Task: estimate the DFT-PBEsol result for the (110) surface of NbWMo in C2/m (7.8 Å film).
Answer: E_vac − EF 4.08 eV

Task: estimate the DFT-r2SCAN result for Sb substituting for Te in a sheet of Ag2TeI6 (1 in 4).
Answer: E_vac − EF 6.11 eV

Task: estimate the vdW-DF3-opt2 result for the (100) surface of VPd in Pnma (4.6 Å film).
Answer: E_vac − EF 4.88 eV

Q: What does DFT-r2SCAN give for the (001) surface of rock-salt CrN in Fm-3m (6.1 Å film) (remark: not the ground state; doubtful)?
A: The E_vac − EF is 3.89 eV.